Computed values

orthorhombic MgGeN2 (Pna21), (100) surface, ending in N over MgGeN by DFT-r2SCAN → surface energy 1.9 J/m2